According to r²SCAN, Ta substituting for Ru at the (110) antiphase boundary in ruthenium aluminide (RuAl) (space group Pm-3m) (with a shift of 1/2[1-11], after sliding sideways from the ideal structure) has a nearest-neighbour distance of Ta at the site closest to the fault plane of 2.643 Å, a shortest bond length of Ta in the bulk-like region away from the fault of 2.768 Å and a ΔV_rel at a site remote from the fault plane of 7.1 Å³.

According to r²SCAN, Ta substituting for Al at the unstable stacking fault for 1/6[11-2] slip on (111) in aluminum (Al) (space group Fm-3m) has a nearest-neighbour distance of Ta at the site closest to the fault plane of 2.749 Å, a shortest bond length of Ta in the bulk-like region away from the fault of 2.807 Å and a ΔV_rel at a site remote from the fault plane of 1.6 Å³.

According to PBEsol, Ru-site Ta at an ⟨a⟩ edge dislocation of the prismatic slip system in ruthenium metal (Ru) (space group P63/mmc) (Burgers vector 1/3⟨11-20⟩, line along [0001], glide plane (1-100), one defect per 8.5 Å of line) has a nearest-neighbor distance of Ta at the dislocation core of 2.66 Å, a q_Löwdin(Ta) at the dislocation core of 0.22 e, a distance of the lowest-energy site from the dislocation core centre of 1.7 Å and a percentage excess in Voronoi volume at its preferred site in the pristine core of 21.2 %.

According to r²SCAN, tantalum interstitial at the Lomer edge dislocation in silicon (Si) (space group Fd-3m) (Burgers vector 1/2⟨110⟩, line along ⟨110⟩, glide plane (001), core structure: 5/7 ring, one defect per 15.4 Å of line) (remark: the crystal between the cell's cores is strongly sheared) has a dNN(Ta), bulk, q = 0 of 2.45 Å, a q_Löwdin(Ta), bulk, defect charge 0 of 0.03 e, a Hirshfeld moment on the Ta atom in the bulk crystal (q = 0) of 0.33 Bohr magnetons and a bulk defect relaxation volume (q = 0) of 6.5 Å³.